compound; symmetry; theory; net moment [μB per atom]
L12 Mn3Rh; Pm-3m, cubic; r2SCAN; 1.0
NiGe3P4; P-43m, cubic; r2SCAN+rVV10; 0.0
Tl2PdCl4; P4/mmm, tetragonal; r2SCAN; 0.0
orthorhombic BaGe2; -; r2SCAN+rVV10; 0.0
CaCu4Ga; P-6m2, hexagonal; r2SCAN; 0.0
KInCl3; P312, trigonal; r2SCAN; 0.0
CaLuO(BO3); P21/m, monoclinic; r2SCAN; 0.0
YAl; Pm-3m, cubic; r2SCAN; 0.0
TlPbSe2; Cmmm, orthorhombic; r2SCAN; 0.0
BeSiP2; P-4m2, tetragonal; r2SCAN; 0.0
CaNi3Ga2; P6/mmm, hexagonal; r2SCAN; 0.0
YScAl2; Fm-3m; r2SCAN; 0.0
KZnAlN2; P3m1, trigonal; r2SCAN; 0.0
LaGaGeI; P-3m1; r2SCAN+D4; 0.0
PtAsP; P213; r2SCAN; 0.0
Ba3Ir4; R-3m, rhombohedral; r2SCAN; 0.5
Rb2KAs; Fm-3m, cubic; r2SCAN+rVV10; 0.0
Ga4SnS4; I-4, tetragonal; r2SCAN+rVV10; 0.0
CaZr2S3; P-3m1, trigonal; r2SCAN+rVV10; 0.0
NbNi2Si2; I4/mmm, tetragonal; r2SCAN; 0.0
Sn3Sb2Te3; Amm2, orthorhombic; r2SCAN; 0.0
Zr3In4; P4/mbm, tetragonal; r2SCAN; 0.0
Ag3PS4; Cm; r2SCAN; 0.0
ZnBeBr7Cl; C2/c, monoclinic; r2SCAN+rVV10; 0.0
Sc2SbO2; I4/mmm, tetragonal; r2SCAN+rVV10; 0.0
BaNiO3-type BaTiSe3; -; rev-vdW-DF2; 0.0
Ra2BaI3F3; Cmme; r2SCAN; 0.0
ThAgSnH; P3m1, trigonal; r2SCAN+rVV10; 0.0
TlScS2; R-3m, rhombohedral; r2SCAN+rVV10; 0.0
K2TlSb2; Pnma; r2SCAN+rVV10; 0.0
Ti2Nb3Tc; P4/mmm, tetragonal; r2SCAN; 0.0
LiBeN; P63/mmc, hexagonal; r2SCAN+rVV10; 0.0